We ran rVV10 on TiSnTaS6 [No. 156] and found that its cell volume per atom is 21.1 Å³ per atom. We ran r²SCAN on Zr6CoSe2 [No. 189] and found that its phonon-limited in-plane resistivity ρab at 300 K is 126.3 μΩ-cm, its phonon-induced electrical resistivity in the c direction at 300 K is 19.21 μΩ-cm, its electron-phonon coupling strength λ is 0.356 and its electron mean free path at 300 K is 4.714 nm.